Calculated properties

silanol-terminated SiO2(101) in the α-cristobalite structure, αOH = 4.9 OH/nm² (single silanols only), reaction O-VCl3* + H2O → O-VCl2(OH)* + HCl (co-reactant's ligand exchange; following O-H* + VCl4 → O-VCl3* + HCl; the grafted V is bonded to one O and one OH of the surface), 1.63 nm² cell; rev-vdW-DF2//r2SCAN+rVV10 (remark: not checked against measurements); adsorption energy before reaction (negative if bound) -0.96 eV; reaction energy (from the separated reactants to the separated products) 0.04 eV; reaction energy (from the separated reactants to the separated products, at the best site found) -0.04 eV; reaction energy (from the separated reactants to the adsorbed products, before desorption) -0.41 eV; desorption energy of the gaseous product 0.46 eV
β-Si3N4(0001) with 6.0 OH and 6.0 NH per nm², etch step (*N)Si(OH)3 + H2O(g) → *NH + Si(OH)4(g) (H2O breaking the last Si-N back bond, with a neighbouring group of the surface as the proton's relay; once the site has reacted with 2 H2O), 1.50 nm² cell; HSE06-D3(BJ)//r2SCAN+rVV10 with a ωB97M-V cluster correction (remark: not checked against measurements; the reference surface relaxed to a lower form; the surface is metastable, as it has a lower form); adsorption energy before reaction (negative if bound) -0.60 eV; reaction energy (from the separated reactants to the separated products) 0.35 eV; reaction energy (from the separated reactants to the adsorbed products, before desorption) -0.71 eV
Ge(100)-(2×1):H with one H per dimer atom, etch step (*Ge)2(*GeH)GeCl + HF(g) → (*Ge)2GeClF + *GeH2 (HF breaking the Ge-Ge dimer bond), 1.28 nm² cell; HSE06-D3(BJ)//r2SCAN+rVV10 with a ωB97M-V cluster correction (remark: not checked against measurements); adsorption energy before reaction (negative if bound) -0.32 eV; reaction energy (from the separated reactants to the product) -0.48 eV